DFT results

formula  space group  theory  result
Ni2La2I  #187  r2SCAN+rVV10  average volume of lanthanum atoms by Bader partitioning 24.7 Å^3; average volume of nickel atoms by Bader partitioning 18.5 Å^3; average volume of iodine atoms by Bader partitioning 41.4 Å^3
Mn2NiTl2O6  #148  r2SCAN+U+rVV10  average volume of thallium atoms by Bader partitioning 30.3 Å^3; average volume of nickel atoms by Bader partitioning 8.0 Å^3; average volume of manganese atoms by Bader partitioning 6.7 Å^3; average volume of oxygen atoms by Bader partitioning 12.8 Å^3
CH3Cl  #36  r2SCAN+rVV10  average volume of carbon atoms by Bader partitioning 9.7 Å^3; average volume of hydrogen atoms by Bader partitioning 5.9 Å^3; average volume of chlorine atoms by Bader partitioning 28.5 Å^3
GaAg3Br2F6  #12  r2SCAN meta-GGA  average volume of silver atoms by Bader partitioning 17.0 Å^3; average volume of gallium atoms by Bader partitioning 6.6 Å^3; average volume of bromine atoms by Bader partitioning 26.8 Å^3; average volume of fluorine atoms by Bader partitioning 14.2 Å^3
Cs2NaPuF6  Fm-3m  r2SCAN+U  average volume of cesium atoms by Bader partitioning 33.9 Å^3; average volume of sodium atoms by Bader partitioning 8.1 Å^3; average volume of plutonium atoms by Bader partitioning 18.2 Å^3; average volume of fluorine atoms by Bader partitioning 16.6 Å^3
RhSrGe2Si  #107  r2SCAN meta-GGA  average volume of strontium atoms by Bader partitioning 17.6 Å^3; average volume of rhodium atoms by Bader partitioning 21.6 Å^3; average volume of germanium atoms by Bader partitioning 19.3 Å^3; average volume of silicon atoms by Bader partitioning 19.3 Å^3
ZrPu2Li3S6  #12  r2SCAN meta-GGA  average volume of lithium atoms by Bader partitioning 3.9 Å^3; average volume of plutonium atoms by Bader partitioning 20.3 Å^3; average volume of zirconium atoms by Bader partitioning 13.2 Å^3; average volume of sulfur atoms by Bader partitioning 29.9 Å^3
V2Ti3As3  #193  r2SCAN meta-GGA  average volume of titanium atoms by Bader partitioning 11.8 Å^3; average volume of vanadium atoms by Bader partitioning 10.8 Å^3; average volume of arsenic atoms by Bader partitioning 20.8 Å^3
GaZn2Rh2  #127  r2SCAN meta-GGA  average volume of rhodium atoms by Bader partitioning 17.7 Å^3; average volume of zinc atoms by Bader partitioning 12.6 Å^3; average volume of gallium atoms by Bader partitioning 13.7 Å^3
NiZr3Si2  #62  r2SCAN meta-GGA  average volume of zirconium atoms by Bader partitioning 15.5 Å^3; average volume of nickel atoms by Bader partitioning 16.1 Å^3; average volume of silicon atoms by Bader partitioning 22.0 Å^3
Hf2ZrS6  C2/m  r2SCAN+rVV10  average volume of hafnium atoms by Bader partitioning 12.0 Å^3; average volume of zirconium atoms by Bader partitioning 12.2 Å^3; average volume of sulfur atoms by Bader partitioning 28.6 Å^3
AgCs4Br3  #65  r2SCAN+rVV10  average volume of cesium atoms by Bader partitioning 42.1 Å^3; average volume of silver atoms by Bader partitioning 54.6 Å^3; average volume of bromine atoms by Bader partitioning 49.3 Å^3
VMnRu2  Fm-3m  r2SCAN meta-GGA  average volume of vanadium atoms by Bader partitioning 9.3 Å^3; average volume of manganese atoms by Bader partitioning 10.1 Å^3; average volume of ruthenium atoms by Bader partitioning 17.2 Å^3
MgBaSi2  #62  r2SCAN meta-GGA  average volume of barium atoms by Bader partitioning 27.3 Å^3; average volume of magnesium atoms by Bader partitioning 7.9 Å^3; average volume of silicon atoms by Bader partitioning 31.7 Å^3
SnInPt4Ba2  #164  r2SCAN meta-GGA  average volume of barium atoms by Bader partitioning 28.2 Å^3; average volume of platinum atoms by Bader partitioning 26.6 Å^3; average volume of indium atoms by Bader partitioning 21.5 Å^3; average volume of tin atoms by Bader partitioning 23.2 Å^3
AuNi2Sc2  #127  r2SCAN meta-GGA  average volume of scandium atoms by Bader partitioning 10.5 Å^3; average volume of nickel atoms by Bader partitioning 17.1 Å^3; average volume of gold atoms by Bader partitioning 24.7 Å^3